Calculated properties

## isolated Rh adatom at an Al-alloyed B-type step edge on Rh(111) (Al in alternate edge sites)
RPBE results
remark: the same calculation in r2SCAN+rVV10 missed its lab check on barriers; the adatom is metastable, as it's lower once it enters or rearranges the surface; the added element's arrangement is assumed
hopping barrier on the upper terrace: 0.159 eV
hopping barrier along the step's foot: 0.611 eV
barrier for descending the step by a hop, from its upper edge: 0.671 eV
Ehrlich-Schwoebel barrier by a hop (descent saddle less terrace saddle): 0.156 eV
barrier for descending the step by exchange, from its upper edge: 0.242 eV
Ehrlich-Schwoebel barrier by exchange (descent saddle less terrace saddle): -0.273 eV

## isolated Cu adatom at an Sn-alloyed B-type step edge on Cu(111) (Sn in alternate edge sites)
r2SCAN+rVV10 results
remark: this method missed its lab check on barriers; the adatom is metastable, as it's lower once it enters or rearranges the surface; the added element's arrangement is assumed
hopping barrier on the upper terrace: 0.077 eV
hopping barrier along the step's foot: 0.360 eV
barrier for descending the step by a hop, from its upper edge: 0.648 eV
Ehrlich-Schwoebel barrier by a hop (descent saddle less terrace saddle): 0.658 eV
barrier for descending the step by exchange, from its upper edge: 0.067 eV
Ehrlich-Schwoebel barrier by exchange (descent saddle less terrace saddle): 0.077 eV

## isolated Ir adatom at an Ag-alloyed B-type step edge on Ir(111) (Ag in alternate edge sites)
RPBE results
remark: the same calculation in r2SCAN+rVV10 missed its lab check on barriers; the adatom is metastable, as it's lower once it enters or rearranges the surface; the added element's arrangement is assumed
hopping barrier on the upper terrace: 0.467 eV
hopping barrier along the step's foot: 0.511 eV
barrier for descending the step by a hop, from its upper edge: 1.490 eV
Ehrlich-Schwoebel barrier by a hop (descent saddle less terrace saddle): 0.681 eV
barrier for descending the step by exchange, from its upper edge: 0.552 eV
Ehrlich-Schwoebel barrier by exchange (descent saddle less terrace saddle): -0.258 eV

## stepped Mo(110) with a single Mo adatom and a close-packed step having Co at every second edge position
r2SCAN+rVV10 results
remark: this method missed its lab check on barriers; the added element's arrangement is assumed
hopping barrier on the upper terrace: 0.683 eV
hopping barrier along the step's foot: 0.726 eV
barrier for descending the step by exchange, from its upper edge: 0.346 eV
Ehrlich-Schwoebel barrier by exchange (descent saddle less terrace saddle): 0.282 eV

## single ruthenium adatom at a B step with a triangular microfacet on Ru(0001), with Ag in every third edge site
RPBE results
remark: the same calculation in r2SCAN+rVV10 missed its lab check on barriers; the adatom is metastable, as it's lower once it enters or rearranges the surface; functionals disagree on its spin; the added element's arrangement is assumed
hopping barrier on the upper terrace: 0.783 eV
hopping barrier along the step's foot: 0.892 eV
barrier for descending the step by a hop, from its upper edge: 0.861 eV
Ehrlich-Schwoebel barrier by a hop (descent saddle less terrace saddle): 0.262 eV
barrier for descending the step by exchange, from its upper edge: 0.606 eV
Ehrlich-Schwoebel barrier by exchange (descent saddle less terrace saddle): 0.008 eV